Calculated properties

According to r²SCAN+U, orthorhombic Cu1 Fe1 O6 Pb2 Sr2 (Pmc2_1, orthorhombic) has a compression modulus of 77 GPa.

At the r2SCAN meta-GGA level, tetragonal Ca5 Ge1 Pd2 (I4/mcm, tetragonal) shows a local magnetic moment on Ge of 0.05 Bohr magnetons.

According to r2SCAN meta-GGA, Sr3Ni4Si4 (Immm) has a NN Ni–Si separation of 2.32 Å, a NN Sr–Ni separation of 3.10 Å and a NN Sr–Si separation of 3.14 Å.

According to HSE06 hybrid DFT, wurtzite cadmium oxide has a calculated smallest valence-to-conduction band separation at the same k-point of 1.11 eV, a calculated band gap in the presence of spin-orbit coupling of 1.09 eV and a calculated direct band gap with SOC of 1.09 eV. As measured, CdO (Fm-3m) has a smallest direct gap of 2.22 eV (polycrystal, optical, degenerate n-type, annealed at 800 C, Burstein shifted, photocurrent spectroscopy). As measured, CdO (rock-salt, Fm-3m) has a band gap of 0.8 eV (298 K, indirect).

According to r²SCAN+rVV10, monoclinic Ge1 Pt1 S4 (P2/m, monoclinic) has a hull distance of 13 meV/atom, a cohesive energy per atom of 4.18 eV atom⁻¹, a crystallographic density Dx of 5.63 g/cm³ and a ΔEf with SOC of -0.431 eV atom⁻¹.

According to r²SCAN+rVV10, monoclinic P1 Pd1 Sr2 (P2_1/m, monoclinic) has a magnetisation μ0M of 0.014 T and a Fermi-level spin polarization of -3 %.

According to r²SCAN+rVV10, MnRhSe2 (Pmm2) (remark: metallic, and in good metals electrons carry most of the heat) has a B/G of 2.16, a longitudinal sound velocity of 2.95 km/s, a transverse wave speed cT of 1.58 km/s, an average sound velocity of 1.77 km/s, a Debye temp. of 192 K and a theoretical minimum κL of 0.45 W m-1 K-1.

At the r2SCAN meta-GGA level, hexagonal In1 Mg4 Pd2 (P6_3/mmc, hexagonal) shows a real part of the relative permittivity at 633 nm of -19 and an imaginary part of the relative permittivity at 633 nm of 16.

According to r²SCAN+rVV10, monoclinic Au(NO2)(NO3)4 (nitronium tetranitratoaurate) (P2_1/c, monoclinic) has a mean Bader basin volume V_Bader of Au of 17.2 Å^3, a mean Bader basin volume V_Bader of N of 5.8 Å^3 and a mean Bader basin volume V_Bader of O of 13.8 Å^3.

According to r²SCAN+rVV10, orthorhombic Ag2 Cl4 Cs1 Na1 (I222, orthorhombic) has a m*_DOS (electrons) of 0.64 m₀, a NC (300 K) of 1.3e+19 per cm³, an energy separation to the next conduction band of 1.65 eV, a valence-band hole effective mass of 0.91 m₀, a hole DOS effective mass of 0.93 m₀ and a valence band effective density of states Nv at 300 K of 2.2e+19 per cm³.

At the r2SCAN meta-GGA level, hexagonal ScO (scandium monoxide) (P6_3/m, hexagonal) shows a ΔEf of -3.1 eV atom⁻¹.

According to r²SCAN+rVV10, In3SbTe2 (Immm) has a C44 of 21.3 GPa, a C55 of 34.0 GPa and a C66 of 21.2 GPa.